Calculated properties

zinc-blende GaAs, substitutional cobalt impurity at the gallium site (Co_Ga), -1 charge state with 3 unpaired e⁻, excluding scattering by free carriers; PBEsol (partly with r²SCAN force constants) + T-matrix and Boltzmann transport (remark: the same calculation in r2SCAN missed its lab check on dopants that give free carriers; the defect's scattering is probably a little low; leaves out scattering by the defect's spin or reorientation; the change in the bonds probably reaches beyond the atoms calculated); lattice thermal conductivity at 300 K (1e17 defects/cm³): 35.9 W/(m K); lattice thermal conductivity at 300 K (1e18 defects/cm³): 35.9 W/(m K); lattice thermal conductivity at 300 K (1e19 defects/cm³): 35.4 W/(m K); lattice thermal conductivity at 300 K (1e20 defects/cm³): 31.9 W/(m K); lattice thermal conductivity at 300 K (1e21 defects/cm³): 20.6 W/(m K)
bare Cu(111) slab, reaction [C2H2N3]* + HfCl4 → Cl* + [C2H2N3]HfCl3* at a full inhibitor layer of 1,2,4-triazole (bound by triazole → C2H2N3* + ½ H2; 5.4 per nm²), surface cell area 1.48 nm²; optB88-vdW//r²SCAN+rVV10 (remark: not checked against measurements); reaction energy (from the separated reactants to the adsorbed products): -1.05 eV
one Cl atom replacing one O atom in amorphous In-Ga oxide (In:Ga atomic ratio 3:1), in place of an O atom that was bonded to Ga at 1.89 and 1.98 Å and In at 2.15 and 2.45 Å, Fermi level at the bottom of the conduction band, with 1/2 Cl2 and 1/2 O2 as references; HSE06 (relaxed in HSE06) (remark: a learned potential made the glass; not checked against measurements; one site in one model); formation energy (charge +1): 2.14 eV
interstitial oxygen at the coincidence boundary between RuAl(110) and the N-terminated TiN(111) surface, one solute atom per 1.64 nm², with TiN strained 1.7% and -1.2% to fit a 13:21 surface-cell match at 11.3° rotation; DFT-PBEsol (remark: not checked against measurements; an idealized interface, with no sites tried inside the TiN); segregation energy from an interstitial site in bulk RuAl (negative if bound) (most stable site): -0.55 eV
β-Si3N4 in P63/m, substitutional phosphorus impurity at the nitrogen site (P_N), charge 0, on the N site with 3 Si at 1.73 to 1.74 Å, atom: N with 3 Si at 1.75 Å, 4.8 Å from the defect; DFT (r2SCAN); Bader charge of N (ground state): -2.31 e; change in the Bader charge of N (from the perfect crystal): 0.00 e
180° domain wall on (10-10) in R3c LiTaO3, X wall, -2% biaxial strain in the (0001) plane; HSE06 on r²SCAN+rVV10 geometries (remark: not checked against measurements; the cell's two walls differ); wall energy: 93.7 mJ/m²; barrier for the whole wall to move one step: 14.8 mJ/m²
amorphous InGaZnO4, reaction Ga-O + HF → Ga-F + H-O of one molecule with one Ga-O bond, at one 1.91 Å bond picked for a low transition state, with the attacked Ga bonded to 5 O, and the leaving O to 2 Ga and 1 In at angles of 104° and 105° to the bond; r²SCAN+rVV10 (remark: a learned potential made the glass; other bonds change too; the molecule falls apart with no barrier); zero-point correction to the reaction energy (from the free gas and the empty glass): 0.11 eV
alpha-Al2O3, iron interstitial (Fe_i), charge -1, spin 1/2, about C1 symmetry, nucleus: O with 3 Al at 1.73 to 1.87 Å, 2.77 Å from the atom with the most spin; PBEsol on HSE06 geometries (remark: this charge is never the stable one); isotropic ¹⁷O hyperfine coupling a: 23.4 MHz; axial ¹⁷O hyperfine coupling b (A∥ = a + 2b): 1.25 MHz; net spin on the atom (in its Voronoi cell): -0.016 electrons